formula & symmetry & system & theory & remark & result \\
\hline
NaVSO3F4 & P21/m & - & r2SCAN+U & - & formation energy from the elements -2.43 eV per atom \\
CoCrFeMnN₄ & No. 82 & - & DFT (r2SCAN) & - & max. atomic moment 3.22 μB; μ_0M_s 0.27 T; magnitude of the spin polarisation P at the Fermi energy 100 %; FM stabilisation energy against the most favourable competing order -291 meV per magnetic atom \\
S₇TiV₂ & No. 2 & - & HSE06+D3 & - & max. atomic moment 1.31 μB; μ_0M_s 0.14 T \\
GeO₃Pt & No. 2 & - & DFT (r2SCAN) & - & formation energy from the elements -1.23 eV per atom \\
GaLaO₂ & No. 63 & no spin & DFT (r2SCAN) & - & density ρ 5.59 g/cm³; cohesive energy Ec 5.77 eV per atom; electronic density of states at the Fermi level N(EF) 0.188 per eV per atom \\
CuGa₃O₆ & No. 148 & - & DFT (r2SCAN) & - & magnetization M 0.00 μB/atom \\
HfLaSe₅Y & No. 26 & - & r2SCAN+rVV10 & - & density ρ 6.76 g/cm³; decomposition energy (negative if stable) 51 meV atom⁻¹; cohesive energy Ec 5.56 eV per atom \\
Co₂Mg₃Ru & No. 164 & (0001) facet & DFT (r2SCAN) & - & E_surf 1.06 J/m^2 \\
Al₈Co₂Fe₂Zr & No. 129 & - & DFT (r2SCAN) & - & max. atomic moment 2.16 μB; μ_0M_s 0.00 T; magnitude of the spin polarisation P at the Fermi energy 0.00 %; FM stabilisation energy against the most favourable competing order -7 meV per magnetic atom \\
LaO₆SnTa & No. 33 & - & r2SCAN+rVV10 & - & atomic volume 13.2 Å³ per atom \\
caesium silver antimony chloride double perovskite & No. 225 & - & HSEsol & - & calculated minimum direct energy gap 3.18 eV; bandgap calculated with spin–orbit coupling (SOC) 2.01 eV; density ρ 3.96 g/cm³; decomposition energy (negative if stable) -5 meV atom⁻¹ \\
FeCoAs & P-62m & - & DFT (r2SCAN) & - & max. atomic moment 2.81 μB; μ_0M_s 0.00 T; magnitude of the spin polarisation P at the Fermi energy 0.00 %; FM stabilisation energy against the most favourable competing order -7 meV per magnetic atom \\
alpha-copper diarsenate & - & double counting: following, bands: r2scan, kelvin: 600 & r2SCAN+DMFT at 600 K, paramagnetic & - & max. long-lived local moment mz (DMFT, PM phase) 0.90 μB; maximum instantaneous local moment along a single axis (DMFT) 0.95 μB \\
CuFeO₅Sc₂ & No. 187 & - & LDA+U & - & spin-spiral wavenumber q (generalised Bloch theorem) 749 ° per nm \\
MoFe3Al6Si2 & P4/mmm & - & DFT (r2SCAN) & - & formation energy from the elements -0.28 eV per atom \\
Fe₁₀Mo₂Sm & No. 71 & - & DFT (r2SCAN) & - & atomic volume 13.8 Å³ per atom \\
N₈Sc₃Ti₅ & No. 166 & (011̄2) facet & DFT (r2SCAN) & - & E_surf 1.42 J/m^2 \\
TiO₂ (titanium(IV) oxide) & No. 134 & - & DD-r2SCANH & - & minimum direct energy gap less the fundamental gap with the dielectric-dependent hybrid DD-r²SCANH 0.21 eV \\
CHf₆Zr₂ & No. 166 & - & DFT (r2SCAN) & - & magnetization M 0.00 μB/atom \\
Au₄CsRb₃ & No. 166 & - & hybrid DFT (HSE06) & - & calculated bandgap energy 0.55 eV \\
CaBiFeO4 & P212121 & - & r2SCAN+U & - & formation energy from the elements -2.03 eV per atom \\
NaO₁₅Sr₈Ta₃ & No. 176 & - & DFT (r2SCAN) & the magnetic order is undecided & magnetization M 0.07 μB/atom \\
FeHfNiO₅ & No. 14 & - & r2SCAN+U & - & formation energy from the elements -2.25 eV per atom \\
Ba2GaO3 & Pc & - & DFT (r2SCAN) & - & formation energy from the elements -2.49 eV per atom \\
AuN₂Re & No. 194 & - & DFT (r2SCAN) & - & calculated bandgap energy 0.00 eV \\
RhS₄V & No. 62 & - & HSE06+D3 & - & formation energy from the elements -0.87 eV per atom \\
Al₂O₇Si₂ & No. 12 & - & DFT (r2SCAN) & - & shear modulus G 76 GPa; modulus of elasticity 202 GPa \\
CaPd4Ga3 & P63/mmc & (11-20) surface & DFT (r2SCAN) & - & E_surf 1.09 J/m^2 \\
Mg12Cd2Zn4Ni3O21 & Cm & - & r2SCAN+U & - & formation energy from the elements -2.33 eV per atom \\
CFe₂GaY & No. 63 & - & DFT (r2SCAN) & - & magnetization M 0.00 μB/atom \\
CsGeH₃K₄N₂O₃ & No. 1 & - & DFT (r2SCAN) & - & magnetization M 0.00 μB/atom \\
AlCuSSe & No. 33 & (110) facet & DFT (r2SCAN) & - & ionization potential 4.73 eV \\